First-principles data

Compound	Space group	Case	Method	Density of states within about 0.2 eV of the Fermi level [states/eV per atom]	Spin polarisation near the Fermi level [%]	Largest spin moment on one atom [μB]
PdNi5	C2/m	(100) surface, 3.8 Å film	DFT (PBEsol)	1.769	-79.66	0.851